Computed values

crystal & space group & method & result \\
\hline
cubic CaMg$_2$In & F-43m, #216 & DFT (r2SCAN) & mean Bader basin volume (Ca) 15.4 Å³; mean Bader basin volume (Mg) 17.3 Å³; mean Bader basin volume (In) 49.4 Å³ \\
C4H9NaO7 & P-1 & r²SCAN+rVV10 shifted to the HSE06 gap & refractive index at long wavelengths 1.58; electronic permittivity 2.49; refractive index at 589 nm 1.60; birefringence at long wavelengths 0.320; birefringence at 589 nm 0.359; Abbe number 31 \\
tetragonal BaNd$_2$ZnO$_5$ & I4/mcm, #140 & r²SCAN shifted to the HSE06 gap & refractive index at long wavelengths 2.03; electronic permittivity 4.14; refractive index at 589 nm 2.07; birefringence at long wavelengths 0.015; birefringence at 589 nm 0.016; Abbe number 38 \\
rhombohedral Mg$_2$Ir$_3$Ga$_2$ & R-3m, #166 & DFT (r2SCAN) & states at the Fermi level 0.42 per eV per atom \\